DFT results

| crystal | symmetry | case | method | remark | result |
|---|---|---|---|---|---|
| Y₆In₂NO | Fm3̄m | neutral missing Y atom (v_Y), 40-atom simulation cell | r2SCAN | - | mean outward displacement of first-shell atoms from the defect site 0.094 Å; maximum host-atom displacement 0.135 Å |
| Sc₂In₂AlN₅ | R3̄m | neutral missing In atom (v_In), 40-atom simulation cell | r2SCAN | - | mean outward displacement of first-shell atoms from the defect site 0.108 Å; maximum host-atom displacement 0.119 Å |
| MnRu₂As | P4/mmm | neutral missing Mn atom (v_Mn), 32-atom simulation cell | r2SCAN | - | mean outward displacement of first-shell atoms from the defect site 0.011 Å; maximum host-atom displacement 0.079 Å |
| Ga₄PAs₃ | P4̄m2 | neutral P-on-As antisite (P_As) (site 2 of 2), 32-atom simulation cell | r2SCAN | - | mean outward displacement of first-shell atoms from the defect site -0.059 Å; maximum host-atom displacement 0.060 Å |
| MgSnZn₂O₄ | Cm | neutral missing Zn atom (v_Zn) (site 2 of 2), 32-atom simulation cell | r2SCAN | - | mean outward displacement of first-shell atoms from the defect site 0.077 Å; maximum host-atom displacement 1.369 Å |
| Nb₄Sn₃ | I4/mmm | neutral missing Sn atom (v_Sn) (14-fold site), 35-atom simulation cell | r2SCAN | - | mean outward displacement of first-shell atoms from the defect site -0.043 Å; maximum host-atom displacement 0.134 Å |
| GaB5P6 | Cm | neutral B-on-P antisite (site 2 of 6), 24-atom cell | r2SCAN | doubtful: the result may have an error that comes from the set-up or the analysis | mean outward displacement of first-shell atoms from the defect site -0.145 Å |
| Ti₂CGe | R3̄m | neutral missing C atom (v_C), 28-atom simulation cell | r2SCAN | - | mean outward displacement of first-shell atoms from the defect site 0.082 Å; maximum host-atom displacement 0.083 Å |
| MgIn₂HfO₆ | R3 | neutral In-on-Hf antisite (In_Hf), 40-atom simulation cell | r2SCAN | - | mean outward displacement of first-shell atoms from the defect site 0.067 Å; maximum host-atom displacement 0.090 Å |
| MgZr₃Pd₁₂ | P4/mmm | neutral Mg-on-Pd antisite (Mg_Pd) (site 3 of 5), 32-atom simulation cell | r2SCAN | - | mean outward displacement of first-shell atoms from the defect site -0.021 Å; maximum host-atom displacement 0.046 Å |
| AuInTe₂ | Pbcn | neutral missing Au atom (v_Au), 32-atom simulation cell | r2SCAN+D3(BJ) | - | mean outward displacement of first-shell atoms from the defect site 0.037 Å; maximum host-atom displacement 0.201 Å |
| TiTaGe | I4/mmm | neutral missing Ti atom (v_Ti), 30-atom simulation cell | r2SCAN | - | mean outward displacement of first-shell atoms from the defect site -0.013 Å; maximum host-atom displacement 0.035 Å |